{"formula": "C6H8Ag2N4O6S", "sg": "P-1, triclinic", "xc": "r2SCAN+rVV10", "nearest neighbours (O–H) [Å]": 0.98, "nearest neighbours (C–H) [Å]": 1.08, "nearest neighbours (C–N) [Å]": 1.31, "nearest neighbours (C–C) [Å]": 1.39, "nearest neighbours (O–S) [Å]": 1.48, "nearest neighbours (Ag–N) [Å]": 2.21}
{"formula": "Ba2NiRhGa6", "sg": "R-3m, rhombohedral", "xc": "DFT (r2SCAN)", "mean Bader charge (Ba) [e]": 1.18, "mean Bader charge (Ni) [e]": -0.59, "mean Bader charge (Rh) [e]": -1.03, "mean Bader charge (Ga) [e]": -0.12}
{"formula": "Zr3NiPtAuZn3", "sg": "P-6, hexagonal", "xc": "DFT (r2SCAN)", "remark": "metallic, and in good metals electrons carry most of the heat", "bulk over shear modulus": 2.55, "longitudinal sound speed [km/s]": 4.73, "transverse sound speed [km/s]": 2.40, "mean sound speed [km/s]": 2.69, "Debye temperature [K]": 312, "minimum lattice thermal conductivity [W/(m K)]": 0.80}
{"formula": "Tl3PbMn2Cl9", "sg": "P-3m1, trigonal", "xc": "r2SCAN+U+rVV10", "electron effective mass [electron masses]": 0.87}
{"formula": "CaSn3(P2O7)2", "sg": "P2_1/c, monoclinic", "xc": "DFT (r2SCAN)", "field gradient Vzz (Ca) [×10²¹ V/m²]": -4.55, "field gradient's asymmetry (Ca)": 0.57, "quadrupole coupling size (Ca) [MHz]": 4.49, "highest NQR line (Ca) [MHz]": 0.930}
{"formula": "Tl2SrCdCl6", "sg": "R-3", "xc": "hybrid DFT (HSE06)", "computed band gap [eV]": 5.16}
{"formula": "Pd4Cu4Zn", "sg": "I4/mmm, tetragonal", "xc": "DFT (r2SCAN)", "mean Bader basin volume (Pd) [Å³]": 15.6, "mean Bader basin volume (Cu) [Å³]": 11.4, "mean Bader basin volume (Zn) [Å³]": 10.9}
{"formula": "Li3Au4Al", "sg": "I4/mmm, tetragonal", "xc": "DFT (r2SCAN)", "mean Bader charge (Li) [e]": 0.86, "mean Bader charge (Au) [e]": -1.12, "mean Bader charge (Al) [e]": 1.88}
{"formula": "Rb3NaPbO4", "sg": "P21/c", "xc": "DFT (r2SCAN)", "elastic constant (C46) [GPa]": -2.4}
{"formula": "RbHg3F9", "sg": "P6/mmm, hexagonal", "xc": "DFT (r2SCAN)", "states at the Fermi level [per eV per atom]": 0.31}
{"formula": "Cs2NiWS4", "sg": "Fddd, orthorhombic", "xc": "r2SCAN+rVV10", "mean Bader charge (Cs) [e]": 0.82, "mean Bader charge (Ni) [e]": 0.36, "mean Bader charge (W) [e]": 1.62, "mean Bader charge (S) [e]": -0.91}
{"formula": "La5InSi2", "sg": "I4/mcm, tetragonal", "xc": "DFT (r2SCAN)", "nearest neighbours (Si–Si) [Å]": 2.59, "nearest neighbours (La–Si) [Å]": 3.18, "nearest neighbours (La–In) [Å]": 3.41}
{"formula": "Ni2Pt6Zn", "sg": "P4_2/mnm, tetragonal", "xc": "DFT (r2SCAN)", "computed band gap with spin-orbit coupling [eV]": 0.00}
{"formula": "Ba2MgIn3Ge4", "sg": "P-4m2", "xc": "DFT (r2SCAN)", "elastic constant (C11) [GPa]": 66.3, "elastic constant (C12) [GPa]": 53.0, "elastic constant (C13) [GPa]": 28.7, "elastic constant (C33) [GPa]": 78.6, "elastic constant (C44) [GPa]": 26.2, "elastic constant (C66) [GPa]": 16.7}
{"formula": "Ti6Rh5Pd", "sg": "Immm, orthorhombic", "xc": "DFT (r2SCAN)", "mean Bader charge (Ti) [e]": 1.39, "mean Bader charge (Rh) [e]": -1.43, "mean Bader charge (Pd) [e]": -1.23}
{"formula": "Sc2AgAl", "sg": "P4/mmm", "xc": "DFT (r2SCAN)", "mean Bader charge (Sc) [e]": 1.43, "mean Bader charge (Ag) [e]": -1.44, "mean Bader charge (Al) [e]": -1.42}